Simulation summary

Within r2SCAN+rVV10, a Pnnm CuSe$_2$(010)/Fm$\bar{3}$m Rb$_2$PbCl$_6$(110) stack is found to have a shortest film–substrate distance of 2.43 Å and an interfacial dipole of -1.10 eV.
P312 SrGeTeO6(0001) on Fd-3m Si(111) was studied in r2SCAN+rVV10, where its shortest film–substrate distance equals 3.19 Å.
a P6$_3$/mmc Dy(10$\bar{1}$1)/Pm$\bar{3}$m KHgF$_3$(110) stack was studied in r2SCAN+rVV10, where its shortest film–substrate distance equals 2.05 Å and its interfacial dipole equals -1.61 eV.
Within r2SCAN+rVV10, a Pm$\bar{3}$m YbPd(110)/R$\bar{3}$c AlF$_3$(01$\bar{1}$2) stack, fit 2 is found to have a shortest film–substrate distance of 2.24 Å and an interfacial dipole of -2.99 eV.
Within r2SCAN+rVV10, a Pm$\bar{3}$m TbHg(110)/P$\bar{4}$m2 CdZnTe$_2$(100) [zincblende (110)] stack is found to have a shortest film–substrate distance of 2.76 Å and an interfacial dipole of -0.485 eV.
Pm-3m NbIr3(110) on Imma Ca3GeO(121) was studied in r2SCAN+rVV10, where its shortest film–substrate distance equals 2.42 Å and its interfacial dipole equals 2.62 eV.
an I4/mcm Fe$_2$B(101)/P$\bar{1}$ Mg$_2$V$_2$O$_7$(010) stack was studied in r2SCAN+rVV10, where its shortest film–substrate distance equals 1.95 Å and its interfacial dipole equals -0.871 eV.
R-3 MgPdF6(0001) on P41212 SiO2(101) was studied in r2SCAN+rVV10, where its shortest film–substrate distance equals 1.58 Å.
Within r2SCAN+rVV10, P63/mmc NbSe2(0001) on P63/mmc BN(0001) is found to have a shortest film–substrate distance of 3.37 Å and an interfacial dipole of 0.250 eV.
Within r2SCAN+rVV10, a Cmmm Ta$_5$B$_6$(010)/Fm$\bar{3}$m HfN(100) stack is found to have a shortest film–substrate distance of 2.23 Å.
a Pm$\bar{3}$m TmTl(111)/I$\bar{4}$2d CuPN$_2$(100) stack was studied in r2SCAN+rVV10, where its shortest film–substrate distance equals 2.09 Å and its interfacial dipole equals -2.23 eV.
a LaPd3(110)/LiCoO2(10-14) junction was studied in r2SCAN+rVV10, where its shortest film–substrate distance equals 2.21 Å and its interfacial dipole equals -0.536 eV.